Calculated properties

AgCuMgSnTe4 (I-4), +1% uniaxial strain along [001]; GGA-PBEsol (remark: without LO-TO splitting); top optical phonon 254 cm⁻¹